When a Te_Si center in diamond cubic silicon (charge-state-specific ground-state geometry) is calculated with DFT (r2SCAN), the donor level (1+/0) above Ev is 0.68 eV, the rate of change with pressure of ET − EV for the (+1/0) level is -12 meV/GPa and the pressure dependence of the (+1/0) level depth below EC, d(EC − ET)/dP is -6 meV/GPa. When Si (Fd-3m) is measured, the defect level below the conduction band is 198.8 meV (for Te, donor, optical ionisation energy).

When a Rh_Hf center in monoclinic hafnia (spin-polarized, total moment 1 μB at charge state -4 and 0 μB at charge state -5) is calculated with DFT (r2SCAN) (remark: one charge is never the lowest (negative U); this method missed its lab check), the transition level (4−/5−) above Ev is 4.15 eV and the transition level (4−/5−) below Ec is 0.44 eV.

When F on O's site next to N on O's site in monoclinic ZrO2 [P21/c] (in its lowest form at each charge) is calculated with DD-r2SCAN (remark: the pair may not be bound; its two charges lie on unlike sites or axes; not checked against measurements), the transition level (3+/0) above Ev is 1.99 eV, the rate of change with pressure of ET − EV for the (+3/0) level is -1 meV/GPa and the pressure dependence of the (+3/0) level depth below EC, d(EC − ET)/dP is 3 meV/GPa.

We ran DFT (r2SCAN) on a N_O center in IGZO (InGaZnO4) [P2/m, No. 10] (no cation disorder, O site with first shell of 2 Ga + 2 Zn at mean distance 2.03 Å, net spin moment 1 μB in charge state 0 and 0 μB in charge state -1) (remark: this method missed its lab check) and found that its acceptor ionization energy (0/1−) is 1.29 eV and its acceptor level (0/1−) below Ec is 0.50 eV.

When an O_N center in beta-silicon nitride [P63/m, No. 176] (on N bonded to 3 Si at 1.74 Å on average, magnetization 1 μB per cell at charge -2 and 0 μB per cell at charge -3, not the lowest-energy form at charge -3) is calculated with DD-r2SCAN (remark: it has rearranged away from the named sites; one charge is never the lowest (negative U)), the triple acceptor level (2−/3−) above Ev is 5.69 eV and the triple acceptor level (2−/3−) below Ec is 1.26 eV.

We ran DD-RSH-CAM on a Co_B center in boron nitride (BN) [F-43m, No. 216] (remark: less sure for a partly filled d or f shell; a charge may not be stable; this method missed its lab check) and found that its double donor level (2+/1+) above Ev is 0.07 eV and its double donor level (2+/1+) below Ec is 6.47 eV.

We ran HSE06 on r2SCAN geometries on an added Al atom in a-Al2O3 (ensemble mean over amorphous models, lowest-energy site in each) (remark: not checked against measurements; a learned potential made the glass; a charge between them is left out, as it didn't stay on the guest) and found that its transition level (3+/1+) above Ev is 3.99 eV.

When a Be_C center in 4H-silicon carbide (k configuration on the C sublattice, M(q = -1) = 1 μ_B, M(q = -2) = 0 μ_B) is calculated with DFT (r2SCAN) (remark: the same atoms are lower as another defect; this method missed its lab check), the double acceptor level (1−/2−) above Ev is 1.91 eV and the double acceptor level (1−/2−) below Ec is 0.70 eV. Experimentally, SiC (phase not stated) has a defect level above the valence band of 0.42 eV (for Be, Hall mobility, acceptor, one of two levels of double acceptor, simplified analysis, Hall measurements).

We ran DD-RSH-CAM on a P_i center in wurtzite aluminum nitride [P63mc, No. 186] (remark: a lower state may be missing; this method missed its lab check) and found that its transition level (3+/1+) above Ev is 2.69 eV, its transition level (3+/1+) below Ec is 3.70 eV, its donor level (1+/0) above Ev is 3.10 eV, its donor ionization energy (1+/0) is 3.30 eV, its acceptor ionization energy (0/1−) is 4.01 eV and its acceptor level (0/1−) below Ec is 2.39 eV.

When a single P atom adsorbed on a suspended 2H-MoS2 monolayer is calculated with rev-vdW-DF2 (remark: the same atoms are lower as another defect; such values missed their lab check), the donor level (1+/0) above Ev is 0.22 eV, the donor ionization energy (1+/0) is 1.51 eV, the vacuum-referenced (+1/0) charge transition level is -5.94 eV, the acceptor ionization energy (0/1−) is 1.47 eV, the acceptor level (0/1−) below Ec is 0.26 eV and the vacuum-referenced (0/-1) charge transition level is -4.69 eV.

We ran r2SCAN+rVV10 on Ti_W–H_ad complex in free-standing monolayer 2H-WS2 (remark: the same atoms are lower as another defect; such values missed their lab check) and found that its acceptor ionization energy (0/1−) is 0.74 eV, its acceptor level (0/1−) below Ec is 1.23 eV and its vacuum-referenced (0/-1) charge transition level is -5.21 eV.

We ran DD-r2SCAN on an Ir_Si center in low quartz (silica) (net magnetization 1 μB (q = -2), 2 μB (q = -3), metastable geometry for q = -2) (remark: the spin is unsure; an unsure charge correction) and found that its triple acceptor level (2−/3−) above Ev is 8.14 eV and its triple acceptor level (2−/3−) below Ec is 2.44 eV.